Calculations on tetragonal LiHCl2 (P-421m) with optB86b-vdW yield a theoretical smallest direct bandgap minus fundamental bandgap of an isolated layer of 0.05 eV, an isolated-layer ionization energy IE (work function if metallic) of 8.36 eV, a work function difference ΔΦ between the two faces of a free-standing layer of 0.00 eV, a theoretical ΔEg (free-standing 1L − bulk) of 0.18 eV and an areal magnetization of an isolated monolayer of 0 μB per nm².